Computed values

We ran LAK on r²SCAN geometries on an O atom (bonded to 2 Ga and 1 Zn at 1.83 to 1.99 Å) in amorphous InGaZnO_x (In/Ga/Zn molar ratio 1/4/1) (undefected host, quenched structure no. 8) (remark: such values missed their lab check; a learned potential made the glass) and found that its ¹⁷O quadrupolar coupling constant C_Q is 4.45 MHz.

We ran r2SCAN on an O atom (bonded to 3 Ga; 2.40 Å from the defect) at an O vacancy (charge 0; the missing O was bonded to 4 Ga; nearest metals Ga at 1.2 Å, Ga at 1.7 Å, Ga at 2.2 Å, Ga at 2.5 Å and Ga at 3.5 Å) in glassy Ga2O3 (remark: such values missed their lab check; a learned potential made the glass) and found that its ¹⁷O quadrupolar coupling constant C_Q is 6.87 MHz and its quadrupolar asymmetry parameter η_Q is 0.40.

When an O atom (bonded to 1 In and 3 Ga at 1.86 to 2.31 Å) in amorphous InGaZnO_x (In/Ga/Zn molar ratio 2/3/1) (undefected host, quenched structure no. 8) is calculated with r²SCAN with semicore states (remark: such values missed their lab check; a learned potential made the glass), the ¹⁷O quadrupolar coupling constant C_Q is 3.32 MHz.

When an O atom (bonded to 3 Ga; 3.09 Å from the defect) at an O vacancy holding one H (charge -1; as H on metal; the missing O was bonded to 1 Ga and 3 Zn; nearest metals Zn at 1.9 Å, Zn at 2.0 Å, Ga at 2.1 Å, Zn at 2.7 Å and Ga at 2.8 Å) in amorphous InGaZnO_x (In/Ga/Zn molar ratio 1/3/6) is calculated with r2SCAN (remark: such values missed their lab check; a learned potential made the glass; metals trap two of the electrons, and in HSE06 such forms are almost never as stable as charge +1), the ¹⁷O quadrupolar coupling constant C_Q is 5.08 MHz and the quadrupolar asymmetry parameter η_Q is 0.21.

We ran r²SCAN with semicore states on an O atom (bonded to 2 Ga at 1.79 Å) in amorphous In-Ga oxide (In:Ga = 1:5) (defect-free, quenched sample 3) (remark: such values missed their lab check; a learned potential made the glass) and found that its ¹⁷O quadrupolar coupling constant C_Q is 5.45 MHz.

When an O atom (bonded to 2 In and 2 Zn; 2.95 Å from the defect) at an O vacancy (charge +2; the missing O was bonded to 2 In and 2 Zn; nearest metals Zn at 2.2 Å, In at 2.5 Å, Zn at 2.6 Å, In at 2.6 Å and Zn at 3.3 Å) in amorphous In-Zn oxide (In:Zn = 1:2) is calculated with LAK on r²SCAN geometries (remark: such values missed their lab check; a learned potential made the glass), the ¹⁷O quadrupolar coupling constant C_Q is -2.33 MHz.

When an O atom (bonded to 2 Ga and 1 Zn; 3.13 Å from the defect) at an O vacancy (charge +2; the missing O was bonded to 2 Ga and 2 Zn; nearest metals Ga at 2.1 Å, Zn at 2.2 Å, Ga at 2.4 Å, Ga at 3.5 Å and Zn at 3.5 Å) in a-Ga-Zn-O (cation ratio Ga:Zn = 2:1) is calculated with LAK on r²SCAN geometries (remark: such values missed their lab check; a learned potential made the glass; includes a lasting rearrangement of the glass), the ¹⁷O quadrupolar coupling constant C_Q is 5.48 MHz.

When an O atom (bonded to 2 Ga and 2 Zn at 1.84 to 2.28 Å) in a-Ga-Zn-O (cation ratio Ga:Zn = 1:1) (undefected host, quenched structure no. 3) is calculated with r²SCAN with semicore states (remark: such values missed their lab check; a learned potential made the glass), the ¹⁷O quadrupolar coupling constant C_Q is -2.47 MHz.

We ran LAK on r²SCAN geometries on an O atom (bonded to 2 In and 1 Ga; to 2 In and 1 Zn without the defect; 2.35 Å from the defect) at an O vacancy with one H 4.3 Å away (charge +1; as H on metal; the missing O was bonded to 2 In and 1 Ga; the metals nearest to the vacant site are Ga at 1.9 Å, In at 2.4 Å, In at 2.9 Å, Zn at 3.3 Å and Zn at 4.0 Å) in a-InGaZnO4 at a low density of 4.75 g/cm³ (remark: such values missed their lab check; a learned potential made the glass) and found that its ¹⁷O quadrupolar coupling constant C_Q is 5.37 MHz.

When an O atom (bonded to 2 In and 1 Ga; 3.36 Å from the defect) at an O vacancy with one H 4.2 Å away (charge -1; as H on metal; the missing O was bonded to 4 Zn; the metals nearest to the vacant site are Zn at 1.5 Å, Zn at 1.7 Å, In at 2.1 Å, Zn at 2.7 Å and Zn at 3.3 Å) in amorphous In-Ga-Zn oxide (In:Ga:Zn = 1:1:4) is calculated with HSE06 on r²SCAN geometries (remark: such values missed their lab check; a learned potential made the glass; it may ionize in a larger cell; metals trap two of the electrons, and in HSE06 such forms are almost never as stable as charge +1), the ¹⁷O quadrupolar coupling constant C_Q is 4.98 MHz.

When an O atom (bonded to 4 In; 3.22 Å from the defect) at an O vacancy holding two H (charge +2; as one H on metal and a hydroxyl; the missing O was bonded to 2 In and 1 Zn; nearest metals Zn at 1.8 Å, In at 2.2 Å, In at 2.5 Å, In at 3.4 Å and In at 3.4 Å) in a-In-Zn-O (cation ratio In:Zn = 5:1) is calculated with LAK on r²SCAN geometries (remark: such values missed their lab check; a learned potential made the glass), the ¹⁷O quadrupolar coupling constant C_Q is 1.54 MHz.

When an O atom (bonded to 1 In and 3 Zn; 2.91 Å from the defect) at an O vacancy with one H 2.5 Å away (charge -1; as H on metal; the missing O was bonded to 1 In and 3 Zn; the metals nearest to the vacant site are Zn at 1.5 Å, Zn at 1.7 Å, In at 2.1 Å, Zn at 2.1 Å and Zn at 3.1 Å) in a-In-Zn-O (cation ratio In:Zn = 1:3) is calculated with r2SCAN (remark: such values missed their lab check; a learned potential made the glass; it may ionize in a larger cell; metals trap two of the electrons, and in HSE06 such forms are almost never as stable as charge +1), the ¹⁷O quadrupolar coupling constant C_Q is 3.92 MHz and the quadrupolar asymmetry parameter η_Q is 0.25.

We ran LAK on r²SCAN geometries on an O atom (bonded to 3 In and 1 Zn at 2.00 to 2.22 Å) in amorphous InGaZnO_x (In/Ga/Zn molar ratio 3/2/1) (undefected host, quenched structure no. 5) (remark: such values missed their lab check; a learned potential made the glass) and found that its ¹⁷O quadrupolar coupling constant C_Q is 0.96 MHz.

We ran LAK on r²SCAN geometries on an O atom (bonded to 3 In; 3.11 Å from the defect) at an O vacancy holding two H (charge +2; as one H on metal and a hydroxyl; the missing O was bonded to 2 In and 1 Ga; nearest metals Ga at 1.8 Å, In at 2.3 Å, In at 2.4 Å, Zn at 3.4 Å and Zn at 3.7 Å) in amorphous InGaZnO_x (In/Ga/Zn molar ratio 5/1/6) (remark: such values missed their lab check; a learned potential made the glass) and found that its ¹⁷O quadrupolar coupling constant C_Q is 4.85 MHz.

When an O atom (bonded to 4 Zn; 2.70 Å from the defect) at interstitial H (charge -1; as H on metal; nearest metals Zn at 1.7 Å, Ga at 1.8 Å, Zn at 2.2 Å, Zn at 3.0 Å and Zn at 3.1 Å) in amorphous Ga-Zn oxide (Ga:Zn = 1:5) is calculated with LAK on r²SCAN geometries (remark: such values missed their lab check; a learned potential made the glass; usually not the lowest form at this charge; the sign means little, as η is near 1), the ¹⁷O quadrupolar coupling constant C_Q is -1.70 MHz.

When an O atom (bonded to 3 In at 2.04 to 2.06 Å) in a-In-Zn-O (cation ratio In:Zn = 2:1) (undefected host, quenched structure no. 7) is calculated with r²SCAN with semicore states (remark: such values missed their lab check; a learned potential made the glass), the ¹⁷O quadrupolar coupling constant C_Q is 4.88 MHz.